{"compound": "Ag₂AsNaO₄", "space_group": "No. 121", "method": "DFT-PBEsol", "me* [m₀]": 0.24}
{"compound": "I₄K₂Te", "space_group": "No. 139", "method": "DFT-r2SCAN", "me* [m₀]": 0.48}